Calculated properties

SiOCH model surface of methylated a-SiO<sub>2</sub> (2.8 Si-CH<sub>3</sub>/nm², 1.4 OH/nm²), reaction C-H* + RuO4 → C-(RuO4·H)* at a full inhibitor layer of butyltrihydroxysilane (bound by Si(nBu)(OH)3 → SiC4H11O3* + H*; 2.8 per nm²), less one molecule per cell,, 1.45 nm² cell by HSE06-D3(BJ)//r²SCAN+rVV10 (remark: not checked against measurements; its electronic state is in doubt; one patch of a glass that a learned potential made; the slab may have a lower form) -> apparent activation energy relative to the separated reactants 0.49 eV, surface reaction barrier starting from the adsorbed state 1.31 eV, transition-state destabilization by the inhibitor (positive if raised), inhibited minus uninhibited surface at their respective best sites -0.11 eV